Computed values

HSE gives a neutral Sn vacancy (6-fold site) in spinel Sn3N4 (space group Fd-3m) (28-atom cell) a calculated energy of the lowest unoccupied state relative to the highest occupied state of 0.000 eV, a total magnetization of the cell of 4 μ_B and a maximum local spin moment of 0.539 μ_B.
HSE06@PBE predicts that a nanosheet of HfSSe (space group P2/m) (2 layers) has a CBM depth below vacuum of 4.82 eV.
GGA-PBEsol gives Cu₃Al₂InO₆ (space group C2/m) an avg. distance from In to its 6 NNs of 2.156 angstrom and an avg. distance from Al to its 6 NNs of 1.930 angstrom.
GGA-PBEsol predicts that B replacing C (site 2 of 2) in Nb₆AlSiC₄ (space group P6̄m2) (1 in 16) has an a of 3.112 angstrom, a c of 18.61 angstrom, a ⟨d_NN⟩ (dopant site, 6-fold coordination) of 2.234 angstrom and a relative change in mean atomic volume of 0.330 %.
GGA-PBEsol gives the (001) surface of pyrite-type SnO2 (space group Pa-3) (10.2 Å film) a γ_surf of 1.61 J m-2.
GGA-PBEsol gives F substituting for O (site 1 of 6) in La3YO6 (space group Pm) (16.7% F) an a of 6.662 angstrom, a cell length b of 3.872 angstrom, a c of 6.397 angstrom, a ⟨d_NN⟩ (dopant site, 4-fold coordination) of 2.611 angstrom and a relative change in mean atomic volume of 7.816 %.
GGA-PBEsol gives a neutral missing Ti atom (site 2 of 2) in NbTi₃O₈ (space group Cmmm) (24-atom cell, from the pure elements) a formation enthalpy of 9.39 eV.
revPBE predicts that a (110)-oriented TiSiO₄ surface (space group I4₁md) (6.6 Å film) has a calculated direct gap E_g,dir of 2.043 eV.